crystal  system  functional  remark  result
reaction Cu(Me-amd)* + H* → Cu* + HMe-amd* on Cu(111)  HMe-amd: N,N'-dimethylacetamidine, Me-amd: N,N'-dimethylacetamidinate  rev-vdW-DF2  the saddle is only one stage's, and another may be higher; DFT didn't follow the whole path  TS Cu···N distance (bond cleavage) 1.99 Å; TS N···H distance (bond formation) 1.57 Å; absolute value of the transition-state imaginary frequency, frozen slab 993 cm^-1; q_Bader(ads) at the TS -0.13 e; change in forward activation energy on including zero-point energy -0.08 eV
reaction Cu(iPr-amd)* → Cu* + iPr-amd* on Al-terminated θ-CuAl2(001) precovered with 21.9 Cu per nm²  1.83 nm² cell, iPr-amd: N,N'-diisopropylacetamidinate  rev-vdW-DF2  the saddle has no imaginary mode on a rigid slab; the surface itself rearranges; counts from the reactant's rearranged layer; the layer is metastable  TS Cu···N distance (bond cleavage) 2.80 Å; q_Bader(ads) at the TS -0.43 e; change in forward activation energy on including zero-point energy -0.02 eV